bare TiN(100), reaction [C5HF6O2]* + Mo(CO)6 → [C5HF6O2]Mo(CO)5* + CO at a full inhibitor layer of hexafluoroacetylacetone (enol) (bound by Hhfac → C5HO2F6* + ½ H2; 2.8 per nm²), 1.78 nm² cell, gas at 10 Pa by transition-state theory on rev-vdW-DF2//r2SCAN+rVV10 (remark: not checked against measurements; from a constrained structure, not a true saddle; its electronic state is in doubt; with estimated vibrations) → Arrhenius activation energy of the reaction from the adsorbed state (250 °C) 5.22 eV, log10 of the rate constant of the reaction from the adsorbed state in s⁻¹ (250 °C) -39.7
H-terminated Si₀.₅Ge₀.₅(100)-(2×1) (one H per dimer atom), reaction Ge-H* + B2H6 → Ge-B2H5* + H2, 1.22 nm² surface unit cell, gas-phase pressure of 10 Pa by transition-state theory on HSE06-D3(BJ)//r2SCAN+rVV10 (remark: r2SCAN+rVV10 missed its lab check on sticking probabilities; one random arrangement of the alloy; other bonds change too) → Arrhenius activation energy of the reaction from the adsorbed state (250 °C) 1.20 eV, log10 of the rate constant of the reaction from the adsorbed state in s⁻¹ (250 °C) 0.5, log10 of the reverse rate constant in s⁻¹ (250 °C) -0.7, log10 of the reaction probability per collision (250 °C) -12.2
SiOCH, modeled as methylated amorphous SiO₂ with 2.8 Si-CH₃ and 1.4 OH per nm², reaction C7H5O2* + H* → C6H6 + CO2* at a full inhibitor layer of benzoic acid (bound by PhCOOH + OH* → C7H5O2* + H2O; 0.7 per nm²), slab cell with a surface area of 1.45 nm² by rev-vdW-DF2//r2SCAN+rVV10 (remark: r2SCAN+rVV10 missed its lab check on layers' densities and losses; one patch of a glass that a learned potential made; the slab may have a lower form) → reaction energy (to the separated products) 2.33 eV
bare (110) face of tungsten, reaction MoCp2H2 → MoH(C5H5)2* + H* (MoCp2H2 = bis(cyclopentadienyl)dihydridomolybdenum) at a full inhibitor layer of aniline (bound by aniline → C6H6N* + ½ H2; 2.7 per nm²), less one molecule per cell,, 1.48 nm² surface unit cell, gas-phase pressure of 10 Pa by transition-state theory on rev-vdW-DF2//r2SCAN+rVV10 (remark: not checked against measurements; from a constrained structure, not a true saddle; other bonds change too; with estimated vibrations) → log10 of the reverse rate constant in s⁻¹ (250 °C) 9.4
bare (111) face of copper, reaction Ru(dmpd)2 → Ru(dmpd)* + dmpd* (Ru(dmpd)2 = bis(2,4-dimethylpentadienyl)ruthenium) at a full inhibitor layer of aniline (bound by aniline → C6H6N* + ½ H2; 5.4 per nm²), 1.48 nm² surface unit cell, gas-phase pressure of 10 Pa by transition-state theory on rev-vdW-DF2//r2SCAN+rVV10 (remark: not checked against measurements; a surface atom is drawn up, over an unknown barrier; from a constrained structure, not a true saddle; with estimated vibrations) → Arrhenius activation energy of the reaction from the adsorbed state (250 °C) 3.23 eV, log10 of the rate constant of the reaction from the adsorbed state in s⁻¹ (250 °C) -16.7, log10 of the reaction probability per collision (250 °C) -32.4
bare Ru(0001), reaction C5H14NSi* → CH2* + C4H12NSi* at a full inhibitor layer of (dimethylamino)trimethylsilane (bound by SiMe3(NMe2) → SiC5H14N* + ½ H2; 1.9 per nm²), 1.57 nm² cell by transition-state theory on optB88-vdW//r2SCAN+rVV10 (remark: r2SCAN+rVV10 missed its lab check on layers' densities and losses; a lower path may exist; faster ways of decomposing weren't searched; the product can fall back, so it assumes a further step that takes 1 s; the products may lie far above their lowest places; with estimated vibrations) → log10 of the net rate per site in s⁻¹, ignoring competing reactions (150 °C) 0.9, log10 of the net rate per site in s⁻¹, ignoring competing reactions (250 °C) 0.6, log10 of the net rate per site in s⁻¹, ignoring competing reactions (350 °C) 0.4, log10 of the net rate per site in s⁻¹, ignoring competing reactions (450 °C) 0.2
amorphous HfO₂ surface bearing 6.7 OH groups per nm², reaction [C2H5O]* + Hf(NEtMe)4 → NEtMe* + [C2H5O]Hf(NEtMe)3 (Hf(NEtMe)4 = tetrakis(ethylmethylamido)hafnium) at a full inhibitor layer of ethanol (bound by EtOH + OH* → C2H5O* + H2O; 5.9 per nm²), less one molecule per cell,, slab cell with a surface area of 1.19 nm² by r2SCAN+rVV10 (remark: not checked against measurements; crowded by its periodic images; from a constrained structure, not a true saddle; one patch of a glass that a learned potential made) → activation barrier (from the adsorbed state) 2.02 eV
amorphous Si3N4 with 4.3 NH2 and 4.3 NH per nm², carrying the product of RuCpEt(CO)2 → RuC9H10O2* (with new covalent bonds), H2 adsorbed, slab cell with a surface area of 1.16 nm² by optB88-vdW//r2SCAN+rVV10 (remark: not checked against measurements; one patch of a glass that a learned potential made; the reference surface relaxed to a lower form; the slab has a lower form) → molecular adsorption energy (negative if bound) -0.12 eV
OH-terminated disordered RuO₂ layer on Ru(0001) at 3.8 OH/nm², modelling native ruthenium oxide, reaction C5H7O2* + H* → Hacac at a full inhibitor layer of acetylacetone (enol) (bound by Hacac + OH* → C5H7O2* + H2O; 2.5 per nm²), slab cell with a surface area of 1.57 nm² by transition-state theory on r2SCAN+rVV10 (remark: this method missed its lab check on layers' densities and losses; a higher saddle may lie on the way; a structure isn't fully relaxed; its electronic state is in doubt; one patch of a glass that a learned potential made; other bonds change too) → Arrhenius activation energy of the forward reaction (250 °C) 2.17 eV, log10 of the prefactor of the forward reaction in s⁻¹ (250 °C) 14.2, log10 of the rate constant of the forward reaction in s⁻¹ (250 °C) -6.7, log10 of the reverse rate constant in s⁻¹ (250 °C) 8.4
bare cubic TaN(100), distorted, reaction HfCl4 → HfCl3* + Cl* at a full inhibitor layer of aniline (bound by aniline → C6H6N* + ½ H2; 3.9 per nm²), 1.54 nm² cell, gas at 10 Pa by transition-state theory on r2SCAN+rVV10 (remark: not checked against measurements; from a constrained structure, not a true saddle; its electronic state is in doubt; the ideal slab's distortion is peculiar to this cell; the top may be a constrained point on the way into the layer; with estimated vibrations) → log10 of the prefactor of the reaction from the adsorbed state in s⁻¹ (250 °C) 13.1
bare (110) face of molybdenum, reaction 2 SiC4H11O3* → Si2C4H13O6* + C4H9* at a full inhibitor layer of butyltrihydroxysilane (bound by Si(nBu)(OH)3 → SiC4H11O3* + ½ H2; 5.2 per nm²), slab cell with a surface area of 1.54 nm² by transition-state theory on optB88-vdW//r2SCAN+rVV10 (remark: r2SCAN+rVV10 missed its lab check on layers' densities and losses; from a constrained structure, not a true saddle; other bonds change too; the product can fall back, so it assumes a further step that takes 1 s; the products may lie far above their lowest places; with estimated vibrations) → log10 of the net rate per site in s⁻¹, ignoring competing reactions (150 °C) -25.4, log10 of the net rate per site in s⁻¹, ignoring competing reactions (250 °C) -20.5, log10 of the net rate per site in s⁻¹, ignoring competing reactions (350 °C) -17.2, log10 of the net rate per site in s⁻¹, ignoring competing reactions (450 °C) -14.9
wurtzite-type CoO(0001) surface with a bridging OH coverage of 5.7 nm⁻² (model of the native oxide of Co), reaction C3H9Si* + H2O → C3H10OSi + H* at a full inhibitor layer of (dimethylamino)trimethylsilane (bound by SiMe3(NMe2) + H* → SiC3H9* + C2H7N; 2.8 per nm²), slab cell with a surface area of 1.40 nm² by r2SCAN+rVV10 (remark: the saddle covers only part of the step) → Bader charge of the reacting Si atom at the transition state 3.03 e, Bader charge of the reacting H atom at the transition state 0.62 e
a-Ta₂O₅ (4.7 OH/nm²) bearing O-Mo(PhEt)(PhEt·H)* formed by O-H* + Mo(PhEt)2 → O-Mo(PhEt)(PhEt·H)*, H2 adsorbed, slab cell with a surface area of 1.27 nm² by HSE06-D3(BJ)//r2SCAN+rVV10 (remark: not checked against measurements; includes a rearrangement of the surface; one patch of a glass that a learned potential made; the precursor's own reaction is doubtful; the slab has a lower form) → molecular adsorption energy (negative if bound) -0.21 eV
pristine Cu(111) against a methylated amorphous SiO₂ model of SiOCH bearing 2.8 Si-CH₃ and 1.4 OH groups per nm², initial uptake of Si(NCO)4 with no inhibitor, precursor partial pressure 10 Pa by transition-state theory on rev-vdW-DF2//r2SCAN+rVV10 (no better than guessing on published processes) (remark: this method missed its lab check on sticking probabilities; first steps on ideal surfaces, not a film's selectivity; one patch of a glass that a learned potential made; the slab may have a lower form; this approach missed its lab check on selectivity; uptake on Cu(111) may be too high) → log10 of the uptake rate on Cu(111) over that on SiOCH (150 °C) -0.1
hydroxylated monoclinic ZrO2(-111), with 4.5 bridging OH per nm², (1,3-cyclohexadiene)(p-cymene)ruthenium adsorbed, 1.33 nm² cell by optB88-vdW//r2SCAN+rVV10 (remark: not checked against measurements) → molecular adsorption energy (negative if bound) -1.30 eV
AlN(0001), with NH2 on three in four of the top Al atoms and NH3 on the rest, carrying the product of Ru(dmbd)(CO)3 → Ru(dmbd)(CO)2* + CO, H2 adsorbed, slab cell with a surface area of 1.00 nm² by optB88-vdW//r2SCAN+rVV10 (remark: not checked against measurements; the polar slab has an unscreened field; the precursor's own reaction is doubtful) → molecular adsorption energy (negative if bound) -0.12 eV
La₂O₃(0001) (hexagonal, hydroxylated, 10.0 OH/nm²), reaction Ru(tmm)(CO)3 → RuC7H6O3* (in which the surface's O-H bond parts; Ru(tmm)(CO)3 = tricarbonyl(trimethylenemethane)ruthenium) at a full inhibitor layer of aniline (bound by aniline + OH* → C6H6N* + H2O; 3.3 per nm²), slab cell with a surface area of 1.20 nm² by HSE06-D3(BJ)//r2SCAN+rVV10 (remark: not checked against measurements; the inhibitors move aside, over an unknown barrier; the slab has a lower form; the surface has many forms, and lower ones may exist) → transition-state energy (relative to the separated reactants) 1.20 eV, activation barrier (from the adsorbed state) 1.93 eV, shift of the transition-state energy by the inhibitor (inhibited less uninhibited surface, each at its best site) 1.42 eV
bare (111) face of platinum, MoO2Cl2 adsorbed on a full inhibitor layer of pyridine (bound by pyridine → C5H4N* + ½ H2; 4.2 per nm²), slab cell with a surface area of 1.67 nm² by r2SCAN+rVV10 (remark: not checked against measurements; the adsorbed precursor is ionized, so this holds only at about one per cell) → molecular adsorption energy (negative if bound) -0.97 eV